* ordered TiSe₀.₅S₁.₅ in R3̄m, No. 166: r²SCAN+rVV10 wavelength of the dip in R(λ) 440 nm, R at the reflectance dip 21 %
* lanthanum ruthenium rhodium boride (LaRuRh₂B) in P4/mmm, No. 123: r2SCAN wavelength of the dip in R(λ) 630 nm, R at the reflectance dip 46 %
* actinium platinum hydride (AcPtH₂) in R3̄m, No. 166: r2SCAN wavelength of the dip in R(λ) 490 nm, R at the reflectance dip 7 %
* Ca3AgGa2 in P4/mmm: r2SCAN wavelength of the dip in R(λ) 410 nm, R at the reflectance dip 47 %
* yttrium platinum selenide (Y₅PtSe₄) in I4/mmm, No. 139: r2SCAN wavelength of the dip in R(λ) 460 nm, R at the reflectance dip 18 %
* Sr-Pt compound Sr₄Pt in Pm3̄m, No. 221: r2SCAN wavelength of the dip in R(λ) 440 nm, R at the reflectance dip 26 %
* Hf₄GaC₂Te in P6̄m2, No. 187: r2SCAN wavelength of the dip in R(λ) 400 nm, R at the reflectance dip 35 %
* La8AsSe4S3 in R-3m: r²SCAN+rVV10 wavelength of the dip in R(λ) 560 nm, R at the reflectance dip 11 %
* La-Ir-Zn compound LaIrZn₂ in R3m, No. 160: r2SCAN wavelength of the dip in R(λ) 460 nm, R at the reflectance dip 51 %
* Sc-Au-Ga compound Sc₂AuGa₂ in P4/mbm, No. 127: r2SCAN wavelength of the dip in R(λ) 580 nm, R at the reflectance dip 46 %
* TaCu4Zn5 in P4/mmm: r2SCAN wavelength of the dip in R(λ) 410 nm, R at the reflectance dip 44 %
* Mg-Ag-In compound Mg₃Ag₄In in P4/mmm, No. 123: r2SCAN wavelength of the dip in R(λ) 750 nm, R at the reflectance dip 52 %